Relaxed structures from a DFT study of an adlayer of CH3 on Al/Cu-terminated η2-CuAl(001) (axes b < c < a)

They can include metastable forms and reference structures, such as a clean host or a free molecule. Learned potentials proposed many of the starting structures, and made any amorphous part.

A slab (Al60C10Cu55H30), relaxed in rev-vdW-DF2 with the first 80 atoms held:
155
Lattice="11.861 0 0 -5.7262 10.3872 0 0 0 27.5" pbc="T T F"
Al 3.222 1.439 6
Cu 5.719 1.651 6.026
Al -0.295 3.516 6
Cu 2.202 3.728 6.026
Al 8.048 5.594 6
Cu -1.315 5.806 6.026
Al 4.531 7.671 6
Cu 7.028 7.883 6.026
Al 1.013 9.749 6
Cu 3.511 9.961 6.026
Al 8.217 1.863 6.053
Al 4.699 3.94 6.053
Al 1.182 6.018 6.053
Al -2.335 8.095 6.053
Al 6.008 10.173 6.053
Cu 1.074 1.818 7.314
Cu 9.417 3.895 7.314
Cu 5.9 5.973 7.314
Cu 2.382 8.05 7.314
Cu -1.135 10.128 7.314
Cu 10.333 1.429 7.399
Cu 6.815 3.507 7.399
Cu 3.298 5.584 7.399
Cu -0.219 7.662 7.399
Cu -3.737 9.739 7.399
Al 5.745 1.694 8.638
Al 2.228 3.772 8.638
Al -1.29 5.849 8.638
Al 7.054 7.926 8.638
Al 3.536 10.004 8.638
Al 2.954 0.985 8.86
Al -0.563 3.063 8.86
Al 7.78 5.14 8.86
Al 4.263 7.217 8.86
Al 0.745 9.295 8.86
Al 0.163 0.276 9.083
Al 8.507 2.353 9.083
Al 4.989 4.431 9.083
Al 1.472 6.508 9.083
Al -2.046 8.586 9.083
Cu 7.436 0.541 10.321
Cu 3.919 2.618 10.321
Cu 0.401 4.696 10.321
Cu -3.116 6.773 10.321
Cu 5.227 8.851 10.321
Cu 4.834 0.152 10.406
Cu 1.317 2.229 10.406
Cu -2.201 4.307 10.406
Cu 6.143 6.384 10.406
Cu 2.625 8.462 10.406
Al 9.552 0.107 11.668
Cu 0.189 0.319 11.694
Al 2.686 0.531 11.72
Al 6.035 2.185 11.668
Cu 8.532 2.397 11.694
Al -0.832 2.608 11.72
Al 2.517 4.262 11.668
Cu 5.015 4.474 11.694
Al 7.512 4.686 11.72
Al -1 6.34 11.668
Cu 1.497 6.551 11.694
Al 3.995 6.763 11.72
Al -4.518 8.417 11.668
Cu -2.02 8.629 11.694
Al 0.477 8.841 11.72
Cu 7.404 0.486 12.982
Cu 3.886 2.564 12.982
Cu 0.369 4.641 12.982
Cu -3.148 6.718 12.982
Cu 5.195 8.796 12.982
Cu 4.802 0.097 13.067
Cu 1.284 2.175 13.067
Cu -2.233 4.252 13.067
Cu 6.111 6.33 13.067
Cu 2.593 8.407 13.067
Al 0.214 0.362 14.305
Al 8.557 2.44 14.305
Al 5.04 4.517 14.305
Al 1.523 6.595 14.305
Al -1.995 8.672 14.305
Al 2.966 0.988 14.645
Al 5.773 1.731 14.608
Al -0.563 3.059 14.641
Al 2.24 3.792 14.583
Al -1.247 5.889 14.567
Al 4.232 7.191 14.619
Al 0.714 9.293 14.632
Al 3.505 10.012 14.609
Al 7.029 7.842 14.705
Al 7.829 5.148 14.764
Cu 10.196 1.288 16.044
Cu -3.764 9.552 16.01
Cu 7.684 1.015 16.147
Cu 4.132 3.003 16.085
Cu 6.691 3.428 16.116
Cu 0.662 5.11 16.106
Cu 3.194 5.43 16.068
Cu -2.816 7.203 16.102
Cu -0.274 7.501 16.063
Cu 5.455 9.266 16.053
Al 0.61 1.027 16.996
Cu -0.572 3.23 17.039
Cu 4.448 7.301 17.024
Cu 0.911 9.405 17.022
Cu 3.095 1.063 17.061
Cu 7.52 5.596 17.158
Al 8.784 2.994 17.523
Al 2.017 3.441 17.545
Al -1.468 5.551 17.501
Al 1.853 7.068 17.54
Al -1.63 9.132 17.536
Al 5.588 1.387 17.564
Al 5.09 4.801 17.621
Al 3.394 9.681 17.564
Al 6.858 8.135 17.864
H 0.176 0.027 19.143
C 7.405 6.53 19.102
H 7.665 5.455 19.155
C -5.057 9.45 19.381
C 5.683 1.516 19.549
C 8.77 2.839 19.514
C 1.84 3.269 19.53
C -1.219 5.633 19.478
C 1.857 6.93 19.528
H -3.602 7.06 19.542
C -1.624 9.006 19.534
C 3.553 9.885 19.538
C 4.905 4.682 19.598
H -0.52 4.828 19.749
H -4.045 9.682 19.736
H 9.925 0.331 19.844
H 8.324 1.895 19.842
H 0.793 2.998 19.752
H -0.785 6.582 19.806
H 6.529 6.636 19.757
H 2.465 2.423 19.866
H 6.237 2.394 19.894
H 9.808 2.872 19.882
H 4.217 3.881 19.884
H 1.392 6.015 19.909
H 2.894 6.965 19.892
H -0.587 8.86 19.874
H 6.171 0.616 19.953
H 4.669 1.564 19.974
H 8.222 3.656 20.008
H -2.147 5.46 20.036
H 4.504 5.625 20.003
H 1.329 7.791 19.967
H -2.226 8.201 19.973
H 3.955 8.958 19.97
H -1.97 9.957 19.964
H 2.553 10.044 19.971
H 2.103 4.151 20.126
H 5.866 4.482 20.092
H 6.234 9.038 20.232

A slab (Al60C10Cu55H30), relaxed in rev-vdW-DF2 with the first 80 atoms held:
155
Lattice="11.861 0 0 -5.7262 10.3872 0 0 0 27.5" pbc="T T F"
Al 3.222 1.439 6
Cu 5.719 1.651 6.026
Al -0.295 3.516 6
Cu 2.202 3.728 6.026
Al 8.048 5.594 6
Cu -1.315 5.806 6.026
Al 4.531 7.671 6
Cu 7.028 7.883 6.026
Al 1.013 9.749 6
Cu 3.511 9.961 6.026
Al 8.217 1.863 6.053
Al 4.699 3.94 6.053
Al 1.182 6.018 6.053
Al -2.335 8.095 6.053
Al 6.008 10.173 6.053
Cu 1.074 1.818 7.314
Cu 9.417 3.895 7.314
Cu 5.9 5.973 7.314
Cu 2.382 8.05 7.314
Cu -1.135 10.128 7.314
Cu 10.333 1.429 7.399
Cu 6.815 3.507 7.399
Cu 3.298 5.584 7.399
Cu -0.219 7.662 7.399
Cu -3.737 9.739 7.399
Al 5.745 1.694 8.638
Al 2.228 3.772 8.638
Al -1.29 5.849 8.638
Al 7.054 7.926 8.638
Al 3.536 10.004 8.638
Al 2.954 0.985 8.86
Al -0.563 3.063 8.86
Al 7.78 5.14 8.86
Al 4.263 7.217 8.86
Al 0.745 9.295 8.86
Al 0.163 0.276 9.083
Al 8.507 2.353 9.083
Al 4.989 4.431 9.083
Al 1.472 6.508 9.083
Al -2.046 8.586 9.083
Cu 7.436 0.541 10.321
Cu 3.919 2.618 10.321
Cu 0.401 4.696 10.321
Cu -3.116 6.773 10.321
Cu 5.227 8.851 10.321
Cu 4.834 0.152 10.406
Cu 1.317 2.229 10.406
Cu -2.201 4.307 10.406
Cu 6.143 6.384 10.406
Cu 2.625 8.462 10.406
Al 9.552 0.107 11.668
Cu 0.189 0.319 11.694
Al 2.686 0.531 11.72
Al 6.035 2.185 11.668
Cu 8.532 2.397 11.694
Al -0.832 2.608 11.72
Al 2.517 4.262 11.668
Cu 5.015 4.474 11.694
Al 7.512 4.686 11.72
Al -1 6.34 11.668
Cu 1.497 6.551 11.694
Al 3.995 6.763 11.72
Al -4.518 8.417 11.668
Cu -2.02 8.629 11.694
Al 0.477 8.841 11.72
Cu 7.404 0.486 12.982
Cu 3.886 2.564 12.982
Cu 0.369 4.641 12.982
Cu -3.148 6.718 12.982
Cu 5.195 8.796 12.982
Cu 4.802 0.097 13.067
Cu 1.284 2.175 13.067
Cu -2.233 4.252 13.067
Cu 6.111 6.33 13.067
Cu 2.593 8.407 13.067
Al 0.214 0.362 14.305
Al 8.557 2.44 14.305
Al 5.04 4.517 14.305
Al 1.523 6.595 14.305
Al -1.995 8.672 14.305
Al 2.946 0.971 14.635
Al 5.752 1.706 14.599
Al -0.572 3.048 14.636
Al 2.235 3.783 14.599
Al 7.772 5.126 14.635
Al -1.283 5.861 14.599
Al 4.254 7.203 14.635
Al 7.06 7.938 14.599
Al 0.737 9.281 14.635
Al 3.543 10.016 14.599
Cu 7.688 0.969 16.113
Cu 10.24 1.274 16.059
Cu 4.172 3.047 16.113
Cu 6.723 3.352 16.058
Cu 0.654 5.124 16.113
Cu 3.207 5.428 16.059
Cu -2.863 7.201 16.114
Cu -0.311 7.506 16.059
Cu 5.48 9.279 16.113
Cu -3.829 9.584 16.059
Cu 3.03 1.115 17.03
Cu -0.488 3.193 17.031
Cu 7.856 5.27 17.03
Cu 4.339 7.347 17.03
Cu 0.822 9.425 17.03
Al 0.488 0.827 17.535
Al 5.57 1.398 17.546
Al 8.831 2.905 17.536
Al 2.053 3.476 17.546
Al 5.315 4.981 17.536
Al -1.464 5.554 17.546
Al 1.797 7.059 17.535
Al 6.879 7.631 17.546
Al -1.721 9.136 17.535
Al 3.362 9.709 17.546
C 0.422 0.716 19.522
C 5.638 1.513 19.531
C 8.766 2.793 19.523
C 2.121 3.592 19.531
C 5.249 4.87 19.523
C -1.397 5.668 19.53
C 1.731 6.949 19.523
C 6.946 7.747 19.53
C -1.787 9.025 19.522
C 3.429 9.824 19.531
H 9.683 0.328 19.884
H 6.145 0.625 19.937
H 1.444 0.701 19.932
H 4.615 1.528 19.937
H -0.086 1.603 19.932
H 8.24 1.903 19.882
H 6.165 2.405 19.884
H 2.628 2.704 19.938
H 9.787 2.776 19.933
H 1.098 3.606 19.937
H 8.259 3.68 19.933
H 4.722 3.98 19.882
H 2.647 4.483 19.885
H -0.891 4.779 19.937
H 6.27 4.853 19.933
H -2.42 5.685 19.936
H 4.742 5.757 19.933
H 1.204 6.059 19.883
H -0.87 6.559 19.884
H 2.753 6.931 19.933
H 7.452 6.858 19.937
H 1.226 7.837 19.932
H 5.923 7.763 19.936
H -2.314 8.135 19.881
H -4.388 8.638 19.884
H 3.935 8.935 19.937
H -0.766 9.007 19.932
H 2.407 9.841 19.937
H -2.294 9.912 19.932
H 6.032 10.212 19.882

A slab (Al60C11Cu55H33), relaxed in rev-vdW-DF2 with the first 80 atoms held:
159
Lattice="11.861 0 0 -5.7262 10.3872 0 0 0 27.5" pbc="T T F"
Al 3.222 1.439 6
Cu 5.719 1.651 6.026
Al -0.295 3.516 6
Cu 2.202 3.728 6.026
Al 8.048 5.594 6
Cu -1.315 5.806 6.026
Al 4.531 7.671 6
Cu 7.028 7.883 6.026
Al 1.013 9.749 6
Cu 3.511 9.961 6.026
Al 8.217 1.863 6.053
Al 4.699 3.94 6.053
Al 1.182 6.018 6.053
Al -2.335 8.095 6.053
Al 6.008 10.173 6.053
Cu 1.074 1.818 7.314
Cu 9.417 3.895 7.314
Cu 5.9 5.973 7.314
Cu 2.382 8.05 7.314
Cu -1.135 10.128 7.314
Cu 10.333 1.429 7.399
Cu 6.815 3.507 7.399
Cu 3.298 5.584 7.399
Cu -0.219 7.662 7.399
Cu -3.737 9.739 7.399
Al 5.745 1.694 8.638
Al 2.228 3.772 8.638
Al -1.29 5.849 8.638
Al 7.054 7.926 8.638
Al 3.536 10.004 8.638
Al 2.954 0.985 8.86
Al -0.563 3.063 8.86
Al 7.78 5.14 8.86
Al 4.263 7.217 8.86
Al 0.745 9.295 8.86
Al 0.163 0.276 9.083
Al 8.507 2.353 9.083
Al 4.989 4.431 9.083
Al 1.472 6.508 9.083
Al -2.046 8.586 9.083
Cu 7.436 0.541 10.321
Cu 3.919 2.618 10.321
Cu 0.401 4.696 10.321
Cu -3.116 6.773 10.321
Cu 5.227 8.851 10.321
Cu 4.834 0.152 10.406
Cu 1.317 2.229 10.406
Cu -2.201 4.307 10.406
Cu 6.143 6.384 10.406
Cu 2.625 8.462 10.406
Al 9.552 0.107 11.668
Cu 0.189 0.319 11.694
Al 2.686 0.531 11.72
Al 6.035 2.185 11.668
Cu 8.532 2.397 11.694
Al -0.832 2.608 11.72
Al 2.517 4.262 11.668
Cu 5.015 4.474 11.694
Al 7.512 4.686 11.72
Al -1 6.34 11.668
Cu 1.497 6.551 11.694
Al 3.995 6.763 11.72
Al -4.518 8.417 11.668
Cu -2.02 8.629 11.694
Al 0.477 8.841 11.72
Cu 7.404 0.486 12.982
Cu 3.886 2.564 12.982
Cu 0.369 4.641 12.982
Cu -3.148 6.718 12.982
Cu 5.195 8.796 12.982
Cu 4.802 0.097 13.067
Cu 1.284 2.175 13.067
Cu -2.233 4.252 13.067
Cu 6.111 6.33 13.067
Cu 2.593 8.407 13.067
Al 0.214 0.362 14.305
Al 8.557 2.44 14.305
Al 5.04 4.517 14.305
Al 1.523 6.595 14.305
Al -1.995 8.672 14.305
Al -1.247 5.877 14.547
Al 2.934 0.957 14.64
Al 5.751 1.722 14.588
Al -0.582 3.055 14.637
Al 2.254 3.789 14.572
Al 7.051 7.911 14.61
Al 0.736 9.272 14.624
Al 3.528 10.05 14.561
Al 7.796 5.147 14.734
Al 4.261 7.215 14.703
Cu -2.841 7.154 16.036
Cu 5.431 9.271 16.023
Cu 7.657 0.987 16.083
Cu 10.231 1.256 16.072
Cu 4.147 3 16.074
Cu 6.722 3.369 16.081
Cu 0.675 5.08 16.058
Cu 3.197 5.422 16.074
Cu -0.31 7.483 16.064
Cu -3.847 9.519 16.111
Cu 3.049 1.064 17.027
Cu -0.419 3.1 17.022
Cu 0.767 9.435 17.005
Cu 4.337 7.322 17.106
Cu 7.78 5.333 17.176
Al -1.41 5.427 17.419
Al 5.561 1.389 17.538
Al 8.833 2.924 17.52
Al 2.06 3.431 17.521
Al 1.768 7.06 17.534
Al 6.768 7.537 17.47
Al 3.268 9.743 17.468
Al 0.517 0.77 17.559
Al 5.213 4.825 17.551
Al -1.725 9.1 17.559
C 7.858 6.447 18.974
H 4.232 7.671 19.018
C 5.329 7.821 18.973
H -2.964 6.171 19.141
H -3.995 7.516 19.278
H 5.47 8.864 19.26
C -1.002 5.458 19.381
C 3.222 10.085 19.435
C 0.68 0.484 19.537
C 5.578 1.439 19.533
C 8.745 2.887 19.515
C 2.03 3.528 19.516
C 5.029 4.623 19.522
H -0.076 4.892 19.519
C 1.755 7.072 19.54
C -1.789 8.966 19.554
H 7.964 0.125 19.665
H 9.71 0.423 19.745
H 4.477 3.709 19.744
H 7.216 5.926 19.689
H -0.845 6.471 19.77
H 5.701 7.157 19.758
H -4.863 9.827 19.828
H 6.017 0.511 19.923
H 1.562 1.048 19.869
H 4.542 1.484 19.905
H 8.126 2.079 19.91
H 6.13 2.288 19.946
H 2.719 2.784 19.94
H 9.756 2.775 19.939
H 1.023 3.277 19.881
H 8.329 3.838 19.88
H 2.314 4.513 19.904
H 1.259 7.994 19.884
H -0.76 9.015 19.943
H 6.002 4.53 20.027
H -1.769 4.963 19.987
H 4.475 5.454 19.979
H 1.224 6.229 19.984
H 2.768 7.07 19.968
H -2.241 8.057 19.966
H 3.337 9.183 20.043
H -2.335 9.829 19.965
H -0.178 0.858 20.117

A slab (Al60C11Cu55H33), relaxed in rev-vdW-DF2 with the first 80 atoms held:
159
Lattice="11.861 0 0 -5.7262 10.3872 0 0 0 27.5" pbc="T T F"
Al 3.222 1.439 6
Cu 5.719 1.651 6.026
Al -0.295 3.516 6
Cu 2.202 3.728 6.026
Al 8.048 5.594 6
Cu -1.315 5.806 6.026
Al 4.531 7.671 6
Cu 7.028 7.883 6.026
Al 1.013 9.749 6
Cu 3.511 9.961 6.026
Al 8.217 1.863 6.053
Al 4.699 3.94 6.053
Al 1.182 6.018 6.053
Al -2.335 8.095 6.053
Al 6.008 10.173 6.053
Cu 1.074 1.818 7.314
Cu 9.417 3.895 7.314
Cu 5.9 5.973 7.314
Cu 2.382 8.05 7.314
Cu -1.135 10.128 7.314
Cu 10.333 1.429 7.399
Cu 6.815 3.507 7.399
Cu 3.298 5.584 7.399
Cu -0.219 7.662 7.399
Cu -3.737 9.739 7.399
Al 5.745 1.694 8.638
Al 2.228 3.772 8.638
Al -1.29 5.849 8.638
Al 7.054 7.926 8.638
Al 3.536 10.004 8.638
Al 2.954 0.985 8.86
Al -0.563 3.063 8.86
Al 7.78 5.14 8.86
Al 4.263 7.217 8.86
Al 0.745 9.295 8.86
Al 0.163 0.276 9.083
Al 8.507 2.353 9.083
Al 4.989 4.431 9.083
Al 1.472 6.508 9.083
Al -2.046 8.586 9.083
Cu 7.436 0.541 10.321
Cu 3.919 2.618 10.321
Cu 0.401 4.696 10.321
Cu -3.116 6.773 10.321
Cu 5.227 8.851 10.321
Cu 4.834 0.152 10.406
Cu 1.317 2.229 10.406
Cu -2.201 4.307 10.406
Cu 6.143 6.384 10.406
Cu 2.625 8.462 10.406
Al 9.552 0.107 11.668
Cu 0.189 0.319 11.694
Al 2.686 0.531 11.72
Al 6.035 2.185 11.668
Cu 8.532 2.397 11.694
Al -0.832 2.608 11.72
Al 2.517 4.262 11.668
Cu 5.015 4.474 11.694
Al 7.512 4.686 11.72
Al -1 6.34 11.668
Cu 1.497 6.551 11.694
Al 3.995 6.763 11.72
Al -4.518 8.417 11.668
Cu -2.02 8.629 11.694
Al 0.477 8.841 11.72
Cu 7.404 0.486 12.982
Cu 3.886 2.564 12.982
Cu 0.369 4.641 12.982
Cu -3.148 6.718 12.982
Cu 5.195 8.796 12.982
Cu 4.802 0.097 13.067
Cu 1.284 2.175 13.067
Cu -2.233 4.252 13.067
Cu 6.111 6.33 13.067
Cu 2.593 8.407 13.067
Al 0.214 0.362 14.305
Al 8.557 2.44 14.305
Al 5.04 4.517 14.305
Al 1.523 6.595 14.305
Al -1.995 8.672 14.305
Al -1.247 5.877 14.547
Al 2.934 0.957 14.64
Al 5.751 1.722 14.588
Al -0.582 3.055 14.638
Al 2.254 3.789 14.573
Al 7.05 7.911 14.61
Al 0.736 9.272 14.624
Al 3.528 10.051 14.561
Al 7.796 5.147 14.733
Al 4.261 7.215 14.703
Cu -2.842 7.155 16.036
Cu 5.431 9.271 16.023
Cu 7.657 0.987 16.083
Cu 10.231 1.256 16.073
Cu 4.146 3 16.074
Cu 6.722 3.369 16.081
Cu 0.675 5.079 16.059
Cu 3.198 5.422 16.074
Cu -0.31 7.483 16.063
Cu -3.847 9.52 16.11
Cu 3.049 1.064 17.027
Cu -0.419 3.099 17.023
Cu 0.766 9.435 17.004
Cu 4.337 7.322 17.107
Cu 7.78 5.332 17.175
Al -1.41 5.427 17.42
Al 5.561 1.39 17.538
Al 8.832 2.924 17.52
Al 2.059 3.43 17.521
Al 1.769 7.06 17.534
Al 6.769 7.537 17.47
Al 3.267 9.743 17.467
Al 0.518 0.77 17.56
Al 5.213 4.826 17.551
Al -1.726 9.1 17.558
C 7.857 6.444 18.975
H 4.233 7.679 19.017
C 5.331 7.824 18.973
H -2.966 6.166 19.144
H -3.995 7.513 19.278
H 5.476 8.867 19.261
C -1.002 5.461 19.381
C 3.214 10.085 19.434
C 0.683 0.462 19.534
C 5.575 1.442 19.532
C 8.745 2.887 19.516
C 2.027 3.528 19.517
C 5.028 4.623 19.522
H -0.074 4.898 19.519
C 1.758 7.072 19.54
C -1.784 8.966 19.553
H 7.951 0.113 19.663
H 9.692 0.432 19.743
H 4.474 3.71 19.744
H 7.213 5.925 19.689
H -0.849 6.474 19.769
H 5.7 7.159 19.758
H -4.797 9.811 19.797
H 6.007 0.51 19.925
H 1.527 1.071 19.886
H 4.54 1.494 19.903
H 8.127 2.079 19.911
H 6.132 2.287 19.945
H 2.715 2.782 19.942
H 9.756 2.777 19.939
H 1.019 3.279 19.88
H 8.328 3.838 19.881
H 2.313 4.512 19.905
H 1.267 7.996 19.886
H -0.753 8.994 19.939
H 6 4.528 20.027
H -1.767 4.963 19.987
H 4.475 5.455 19.978
H 1.224 6.231 19.985
H 2.772 7.065 19.966
H -2.254 8.068 19.969
H 3.34 9.185 20.044
H -2.31 9.841 19.966
H -0.199 0.767 20.119

A slab (Al60C11Cu55H33), relaxed in rev-vdW-DF2 with the first 80 atoms held:
159
Lattice="11.861 0 0 -5.7262 10.3872 0 0 0 27.5" pbc="T T F"
Al 3.222 1.439 6
Cu 5.719 1.651 6.026
Al -0.295 3.516 6
Cu 2.202 3.728 6.026
Al 8.048 5.594 6
Cu -1.315 5.806 6.026
Al 4.531 7.671 6
Cu 7.028 7.883 6.026
Al 1.013 9.749 6
Cu 3.511 9.961 6.026
Al 8.217 1.863 6.053
Al 4.699 3.94 6.053
Al 1.182 6.018 6.053
Al -2.335 8.095 6.053
Al 6.008 10.173 6.053
Cu 1.074 1.818 7.314
Cu 9.417 3.895 7.314
Cu 5.9 5.973 7.314
Cu 2.382 8.05 7.314
Cu -1.135 10.128 7.314
Cu 10.333 1.429 7.399
Cu 6.815 3.507 7.399
Cu 3.298 5.584 7.399
Cu -0.219 7.662 7.399
Cu -3.737 9.739 7.399
Al 5.745 1.694 8.638
Al 2.228 3.772 8.638
Al -1.29 5.849 8.638
Al 7.054 7.926 8.638
Al 3.536 10.004 8.638
Al 2.954 0.985 8.86
Al -0.563 3.063 8.86
Al 7.78 5.14 8.86
Al 4.263 7.217 8.86
Al 0.745 9.295 8.86
Al 0.163 0.276 9.083
Al 8.507 2.353 9.083
Al 4.989 4.431 9.083
Al 1.472 6.508 9.083
Al -2.046 8.586 9.083
Cu 7.436 0.541 10.321
Cu 3.919 2.618 10.321
Cu 0.401 4.696 10.321
Cu -3.116 6.773 10.321
Cu 5.227 8.851 10.321
Cu 4.834 0.152 10.406
Cu 1.317 2.229 10.406
Cu -2.201 4.307 10.406
Cu 6.143 6.384 10.406
Cu 2.625 8.462 10.406
Al 9.552 0.107 11.668
Cu 0.189 0.319 11.694
Al 2.686 0.531 11.72
Al 6.035 2.185 11.668
Cu 8.532 2.397 11.694
Al -0.832 2.608 11.72
Al 2.517 4.262 11.668
Cu 5.015 4.474 11.694
Al 7.512 4.686 11.72
Al -1 6.34 11.668
Cu 1.497 6.551 11.694
Al 3.995 6.763 11.72
Al -4.518 8.417 11.668
Cu -2.02 8.629 11.694
Al 0.477 8.841 11.72
Cu 7.404 0.486 12.982
Cu 3.886 2.564 12.982
Cu 0.369 4.641 12.982
Cu -3.148 6.718 12.982
Cu 5.195 8.796 12.982
Cu 4.802 0.097 13.067
Cu 1.284 2.175 13.067
Cu -2.233 4.252 13.067
Cu 6.111 6.33 13.067
Cu 2.593 8.407 13.067
Al 0.214 0.362 14.305
Al 8.557 2.44 14.305
Al 5.04 4.517 14.305
Al 1.523 6.595 14.305
Al -1.995 8.672 14.305
Al 7.058 7.978 14.546
Al 2.939 0.966 14.624
Al 5.766 1.713 14.588
Al 2.272 3.786 14.562
Al -1.302 5.84 14.609
Al 4.265 7.198 14.637
Al 0.73 9.264 14.64
Al 3.539 10.036 14.573
Al -0.565 3.06 14.703
Al 7.779 5.157 14.734
Cu 0.671 5.077 16.024
Cu -2.915 7.198 16.035
Cu 7.66 0.925 16.074
Cu 10.239 1.263 16.074
Cu 4.202 3.028 16.083
Cu 6.739 3.359 16.08
Cu 3.195 5.412 16.072
Cu -0.359 7.46 16.111
Cu 5.431 9.276 16.058
Cu -3.849 9.573 16.064
Cu 3.064 1.073 17.005
Cu 4.224 7.362 17.021
Cu 0.769 9.416 17.027
Cu -0.508 3.177 17.107
Cu 7.948 5.233 17.176
Al 6.741 7.617 17.419
Al 0.502 0.801 17.535
Al 5.566 1.386 17.538
Al 8.744 2.74 17.55
Al 2.129 3.413 17.47
Al 5.33 4.992 17.52
Al -1.494 5.407 17.467
Al 3.319 9.694 17.521
Al 1.733 7.057 17.559
Al -1.75 9.116 17.558
H -0.146 3.254 19.021
C -0.554 4.283 18.974
C -2.971 5.842 18.971
H 8.153 6.625 19.137
H 0.284 4.919 19.265
H -2.035 6.358 19.276
C 2.447 3.54 19.437
C 6.572 7.987 19.381
C 0.518 0.797 19.54
C 5.597 1.424 19.532
C 8.648 2.482 19.521
C 5.339 4.898 19.515
C 1.404 7.067 19.537
H 5.629 8.524 19.521
C 3.42 9.716 19.517
C -1.841 8.996 19.553
H 8.112 1.558 19.742
H 3.298 2.888 19.669
H 2.709 4.558 19.748
H 8.737 5.031 19.688
H -1.32 4.282 19.754
H 0.405 6.717 19.832
H -4.478 8.614 19.771
H 9.872 0.053 19.903
H 6.137 0.54 19.906
H 1.564 0.822 19.886
H 4.571 1.357 19.92
H 6.07 2.318 19.947
H 4.93 3.966 19.91
H 6.372 4.992 19.881
H 4.753 5.73 19.938
H 1.464 8.114 19.864
H 3.686 8.713 19.881
H -2.302 9.917 19.941
H 2.436 9.961 19.942
H 0.014 1.676 19.967
H 9.642 2.396 19.982
H 1.602 3.202 20.044
H 8.097 3.29 20.023
H 6.511 7.075 19.985
H -2.413 8.157 19.965
H -0.822 8.941 19.966
H -5.679 10.306 19.985
H 2.152 6.507 20.12

A slab (Al60C11Cu55H33), relaxed in rev-vdW-DF2 with the first 80 atoms held:
159
Lattice="11.861 0 0 -5.7262 10.3872 0 0 0 27.5" pbc="T T F"
Al 3.222 1.439 6
Cu 5.719 1.651 6.026
Al -0.295 3.516 6
Cu 2.202 3.728 6.026
Al 8.048 5.594 6
Cu -1.315 5.806 6.026
Al 4.531 7.671 6
Cu 7.028 7.883 6.026
Al 1.013 9.749 6
Cu 3.511 9.961 6.026
Al 8.217 1.863 6.053
Al 4.699 3.94 6.053
Al 1.182 6.018 6.053
Al -2.335 8.095 6.053
Al 6.008 10.173 6.053
Cu 1.074 1.818 7.314
Cu 9.417 3.895 7.314
Cu 5.9 5.973 7.314
Cu 2.382 8.05 7.314
Cu -1.135 10.128 7.314
Cu 10.333 1.429 7.399
Cu 6.815 3.507 7.399
Cu 3.298 5.584 7.399
Cu -0.219 7.662 7.399
Cu -3.737 9.739 7.399
Al 5.745 1.694 8.638
Al 2.228 3.772 8.638
Al -1.29 5.849 8.638
Al 7.054 7.926 8.638
Al 3.536 10.004 8.638
Al 2.954 0.985 8.86
Al -0.563 3.063 8.86
Al 7.78 5.14 8.86
Al 4.263 7.217 8.86
Al 0.745 9.295 8.86
Al 0.163 0.276 9.083
Al 8.507 2.353 9.083
Al 4.989 4.431 9.083
Al 1.472 6.508 9.083
Al -2.046 8.586 9.083
Cu 7.436 0.541 10.321
Cu 3.919 2.618 10.321
Cu 0.401 4.696 10.321
Cu -3.116 6.773 10.321
Cu 5.227 8.851 10.321
Cu 4.834 0.152 10.406
Cu 1.317 2.229 10.406
Cu -2.201 4.307 10.406
Cu 6.143 6.384 10.406
Cu 2.625 8.462 10.406
Al 9.552 0.107 11.668
Cu 0.189 0.319 11.694
Al 2.686 0.531 11.72
Al 6.035 2.185 11.668
Cu 8.532 2.397 11.694
Al -0.832 2.608 11.72
Al 2.517 4.262 11.668
Cu 5.015 4.474 11.694
Al 7.512 4.686 11.72
Al -1 6.34 11.668
Cu 1.497 6.551 11.694
Al 3.995 6.763 11.72
Al -4.518 8.417 11.668
Cu -2.02 8.629 11.694
Al 0.477 8.841 11.72
Cu 7.404 0.486 12.982
Cu 3.886 2.564 12.982
Cu 0.369 4.641 12.982
Cu -3.148 6.718 12.982
Cu 5.195 8.796 12.982
Cu 4.802 0.097 13.067
Cu 1.284 2.175 13.067
Cu -2.233 4.252 13.067
Cu 6.111 6.33 13.067
Cu 2.593 8.407 13.067
Al 0.214 0.362 14.305
Al 8.557 2.44 14.305
Al 5.04 4.517 14.305
Al 1.523 6.595 14.305
Al -1.995 8.672 14.305
Al 2.943 0.974 14.635
Al 5.762 1.718 14.586
Al -0.566 3.04 14.638
Al 2.259 3.796 14.56
Al 4.249 7.194 14.622
Al 7.062 7.958 14.574
Al 0.727 9.276 14.641
Al 3.534 10.023 14.576
Al 7.768 5.156 14.713
Al -1.303 5.816 14.658
Cu 10.229 1.261 16.047
Cu 7.669 0.941 16.082
Cu 4.177 3.025 16.088
Cu 6.729 3.359 16.072
Cu 0.664 5.088 16.075
Cu 3.202 5.415 16.058
Cu -2.872 7.206 16.074
Cu -0.313 7.474 16.097
Cu 5.464 9.279 16.064
Cu -3.827 9.573 16.067
Cu 3.064 1.071 17.025
Cu -0.544 3.188 17.03
Cu 4.345 7.333 16.999
Cu 0.832 9.399 17.038
Cu 7.954 5.23 17.13
Al 0.485 0.821 17.514
Al 5.576 1.381 17.532
Al 2.053 3.419 17.469
Al 5.311 4.971 17.515
Al 1.842 7.069 17.549
Al 6.829 7.645 17.477
Al 3.37 9.7 17.509
Al 8.773 2.794 17.561
Al -1.708 9.104 17.559
Al -1.506 5.531 17.663
C 8.571 5.628 19.049
H 0.568 5.164 19.212
H 7.504 5.523 19.258
H -3.012 6.645 19.336
C -0.5 5.277 19.36
C 6.7 7.988 19.436
C 0.437 0.841 19.508
C 5.565 1.451 19.524
C 8.569 2.584 19.532
C 2.233 3.456 19.456
C 5.138 4.856 19.503
C 2.031 7.091 19.545
C 3.513 9.892 19.487
H 5.783 8.566 19.583
C -1.696 8.929 19.552
H 9.078 4.908 19.687
H 9.778 0.409 19.772
H 8.156 1.609 19.788
H 2.932 2.665 19.767
H 4.583 3.96 19.791
H 2.624 4.414 19.809
H 3.053 7.404 19.788
H -4.322 8.57 19.839
H 6.175 0.63 19.931
H 1.463 0.879 19.905
H 4.539 1.308 19.891
H -0.088 1.746 19.85
H 5.951 2.394 19.922
H 1.273 3.268 19.945
H 7.882 3.338 19.933
H -0.865 4.359 19.851
H 4.582 5.73 19.877
H 4.029 9.033 19.932
H -0.668 9.104 19.905
H 2.505 9.925 19.926
H 6.094 4.815 20.044
H -0.678 6.12 20.047
H 6.599 7.069 20.024
H 1.345 7.839 19.974
H -2.005 7.956 19.954
H -2.336 9.698 20.013
H 6.075 10.366 19.953
H 9.534 2.684 20.055
H 1.853 6.145 20.062
